{"formula": "Ge2STe", "sg": "Pmc2_1", "case": "atomically thin sheet, 2L", "xc": "HISS", "computed bandgap energy [eV]": 1.31}
{"formula": "MgNiN(110)", "sg": "P4/mmm", "case": "film thickness 8.8 Å", "xc": "PBEsol", "computed bandgap energy [eV]": 0.00}